Computed values

According to PBEsol, a substitutional gallium impurity at the cadmium site (next to 6 Se) in Cd3SSe2 in P-3m1 (site fraction 1/12) has a near-Fermi-level density of states (DOS, window half-width ≈ 0.4 eV) of 0.110 states/eV per atom.

According to LDA, Sb3O7F in Cmmm has a near-Fermi-level density of states (DOS, window half-width ≈ 0.4 eV) of 0.086 states/eV per atom.

According to PBEsol, a substitutional arsenic impurity at the phosphorus site (next to 3 Ga and 6 Ta) in TaGaP in P-62m (16.7% As substitution) has a near-Fermi-level density of states (DOS, window half-width ≈ 0.4 eV) of 0.481 states/eV per atom.

At the r2SCAN level, Zr2Ga in I4/mcm shows a near-Fermi-level density of states (DOS, window half-width ≈ 0.4 eV) of 0.919 states/eV per atom.

At the PBE level, a substitutional mercury impurity at the aluminum site (next to 8 Al, 1 Nb, 1 Ti and 2 W) in TiNbW2Al12 in Fmmm (site fraction 1/24) (remark: doubtful: the average over energy may be far from the value at the Fermi level itself, and can even change the other way) shows a near-Fermi-level density of states (DOS, window half-width ≈ 0.4 eV) of 0.304 states/eV per atom.

According to PBEsol, TaNb2WO8 in Cmm2 has a near-Fermi-level density of states (DOS, window half-width ≈ 0.4 eV) of 0.409 states/eV per atom.

At the PBEsol level, a neutral rhodium-site vacancy in Ir3Rh in I4/mmm (supercell of 32 atoms) shows a near-Fermi-level density of states (DOS, window half-width ≈ 0.4 eV) of 1.028 states/eV per atom.

At the GFN1-xTB (tight binding) level, a neutral oxygen interstitial defect in Ge3Si2C in P3m1 (supercell of 24 atoms) shows a near-Fermi-level density of states (DOS, window half-width ≈ 0.4 eV) of 0.136 states/eV per atom.

According to PBE, Si7Ge in R3 has a near-Fermi-level density of states (DOS, window half-width ≈ 0.4 eV) of 0.119 states/eV per atom.

At the PBE level, neutral aluminum on the molybdenum site (site 2 of 3) in TiMo3Al2C2 in P3m1 (supercell of 32 atoms) shows a near-Fermi-level density of states (DOS, window half-width ≈ 0.4 eV) of 0.474 states/eV per atom.

According to AM05, AuCu3-type YIn3 in Pm-3m (remark: doubtful) has a near-Fermi-level density of states (DOS, window half-width ≈ 0.4 eV) of 0.375 states/eV per atom.

At the PBE level, a substitutional aluminum impurity at the germanium site in LaAuGe in P6_3mc (12.5% Al substitution) shows a near-Fermi-level density of states (DOS, window half-width ≈ 0.4 eV) of 0.332 states/eV per atom.

At the PBEsol level, an isolated sheet of ScIn2Al3S3Te6 shows a near-Fermi-level density of states (DOS, window half-width ≈ 0.4 eV) of 0.282 states/eV per atom.

At the RPBE level, Hf2ZrCN2 in P3m1 shows a near-Fermi-level density of states (DOS, window half-width ≈ 0.4 eV) of 0.280 states/eV per atom.

According to PBEsol, a substitutional lutetium impurity at the yttrium site in Be2YTaSi2 in P-3m1 (site fraction 1/4) has a near-Fermi-level density of states (DOS, window half-width ≈ 0.4 eV) of 0.211 states/eV per atom.

At the PBE level, a substitutional antimony impurity at the tantalum site in TaSi2C3 in P3m1 (site fraction 1/4) shows a near-Fermi-level density of states (DOS, window half-width ≈ 0.4 eV) of 0.317 states/eV per atom.

According to PW91, Pb substituting for Ta (site 3 of 3) in TiTa3NbC5 in R3m (16.7% Pb) has a near-Fermi-level density of states (DOS, window half-width ≈ 0.4 eV) of 0.274 states/eV per atom.

At the SCAN level, a neutral O interstitial in PtTe in R-3m (28-atom cell) shows a near-Fermi-level density of states (DOS, window half-width ≈ 0.4 eV) of 0.405 states/eV per atom.

At the LDA level, ZnAl6 in R-3m shows a near-Fermi-level density of states (DOS, window half-width ≈ 0.4 eV) of 0.354 states/eV per atom.

At the GFN1-xTB (tight binding) level, TaMo3S4Se4 in P3m1 (remark: doubtful: it relaxed to a cell whose proportions differ from the given one's by over 8%) shows a near-Fermi-level density of states (DOS, window half-width ≈ 0.4 eV) of 0.271 states/eV per atom.

According to LDA, a neutral nitrogen interstitial defect in rock salt lanthanum monoselenide (supercell of 32 atoms) has a near-Fermi-level density of states (DOS, window half-width ≈ 0.4 eV) of 0.498 states/eV per atom.

At the PBE level, neutral carbon on the hafnium site in Hf2W2C3 in R-3m (supercell of 28 atoms) shows a near-Fermi-level density of states (DOS, window half-width ≈ 0.4 eV) of 0.366 states/eV per atom.

At the LDA level, a neutral hydrogen interstitial defect in Ti2CN in R-3m (supercell of 28 atoms) shows a near-Fermi-level density of states (DOS, window half-width ≈ 0.4 eV) of 0.310 states/eV per atom.

At the LDA level, a substitutional arsenic impurity at the selenium site (site 2 of 6) in ordered TaSe1.5Te0.5 in P3m1 (site fraction 1/18) shows a near-Fermi-level density of states (DOS, window half-width ≈ 0.4 eV) of 0.581 states/eV per atom.

According to LDA, ordered PdGe0.5Si0.5 in Pmn2_1 has a near-Fermi-level density of states (DOS, window half-width ≈ 0.4 eV) of 0.280 states/eV per atom.

At the r2SCAN level, a neutral titanium-site vacancy (site 2 of 3) in ordered TiGe0.75Si1.25 in C2 (supercell of 36 atoms) shows a near-Fermi-level density of states (DOS, window half-width ≈ 0.4 eV) of 0.387 states/eV per atom.

According to PBEsol, a neutral single vacancy in molybdenum (supercell of 54 atoms) has a near-Fermi-level density of states (DOS, window half-width ≈ 0.4 eV) of 0.647 states/eV per atom.

According to PBEsol, Ta2NbSi6 in C222 has a near-Fermi-level density of states (DOS, window half-width ≈ 0.4 eV) of 0.314 states/eV per atom.

At the LDA (VWN) level, In in Im-3m shows a near-Fermi-level density of states (DOS, window half-width ≈ 0.4 eV) of 0.498 states/eV per atom.

At the PBE level, Si4GeC3 in P-43m (remark: doubtful) shows a near-Fermi-level density of states (DOS, window half-width ≈ 0.4 eV) of 0.121 states/eV per atom.

At the PBE level, Ni4AgCuSn2 in R-3m shows a near-Fermi-level density of states (DOS, window half-width ≈ 0.4 eV) of 0.529 states/eV per atom.

According to revPBE, a substitutional ruthenium impurity at the cobalt site in MoCoSi in F-43m (25% Ru substitution) (remark: doubtful) has a near-Fermi-level density of states (DOS, window half-width ≈ 0.4 eV) of 0.804 states/eV per atom.